DFT results

[DFT (r2SCAN)] hexagonal GaN, iron–vacancy defect pair (Fe_Ga–V_N), net spin moment: 5 μB for charge +3, 4 μB for charge +2, metastable defect configuration for charge +2 (remark: one charge would lose its carrier to a band; this method missed its lab check): (3+/2+) charge transition level above the VBM = -0.35 eV, (3+/2+) charge transition level below the CBM = 2.71 eV
[PBEsol on HSE06 geometries] hafnon (HfO4Si), titanium–vacancy defect pair (Ti_Hf–V_Hf), charge -1, spin 1/2, about C1 symmetry, nucleus: Hf with 8 O at 1.97 to 2.36 Å, 2.36 Å from the atom with the most spin (remark: this charge is never the stable one; the isotropic part lacks core polarization): A_iso(¹⁷⁷Hf) = -11.2 MHz, dipolar ¹⁷⁷Hf hyperfine coupling constant T (A∥ = a_iso + 2T) = -0.48 MHz
[r2SCAN+rVV10] fluorinated (001)-oriented m-HfO2 slab with 7.6 bridge-bonded F atoms per nm², surface O atom (bonded to 2 Hf, and to Si of the adsorbate; 0.1 Å below the adsorbate-free surface's top heavy atom) beside reacted trisilylamine (split into H6NSi2 (on Hf) and SiH3 (on O)), 0.95 nm⁻² coverage (remark: one of several forms of this termination; the surface is metastable, as it has a lower form; other products may be lower): smallest bond length d(O–Hf) = 2.12 Å, longest O–Hf bond length = 2.16 Å, O(surface)-Si(adsorbate) bond distance = 1.66 Å
[rev-vdW-DF2] subsurface interstitial S under the Si-terminated hexagonal MoSi2(10-11) surface, energetically most favourable site 2.15–4.3 Å into the slab, at 1.4 S atoms per square nanometre (remark: metastable, as a structure with a displaced host atom lies over 1 eV lower): maximum host-atom displacement = 0.98 Å, energy cost of distorting the host lattice = 3.75 eV
[r2SCAN+rVV10] O-vacancy defect near the interface between SiO2 and Si(001), 5.9 Å into the amorphous SiO2 from interface 1, total charge 0, reaction: Si-Si + HCl → Si-Cl + H-Si (remark: one path at one site in one model; may include a change elsewhere in the stack; not checked against measurements): forward energy barrier = 1.95 eV, Ea,rev = 1.52 eV, ΔE = E_final − E_initial = 0.43 eV
[r2SCAN+rVV10//rev-vdW-DF2] Al(Me-amd)(CH3) adsorbed on Al/Cu-terminated θ-CuAl2(101), Me-amd: N,N'-dimethylacetamidinate (remark: the same calculation in rev-vdW-DF2 missed its lab check): formation energy ΔEf with respect to solid aluminum and gaseous CH4, NH3 and H2 = 3.12 eV
[HSE06 on r2SCAN+rVV10 geometries] polar o-phase ZrO2 (Pca21, No. 29) with anion-site fractions of 3.12% N and 3.12% H, mechanically free Zr32O60N2H2 cell, single-domain switching, spacer layers turning polar and polar layers nonpolar (remark: not checked against measurements): transition-state energy for polarization switching, relative to the initial polar state = 50.9 meV per formula unit
[hybrid DFT (HSE06)] tetragonal (P42/nmc) ZrO2 with Sc on 6.25% of the cation sites and H on 3.12% of the anion sites, stress-free, one quasi-random Zr30Sc2O62H2 cell (remark: not checked against measurements): mean high-frequency relative permittivity = 4.73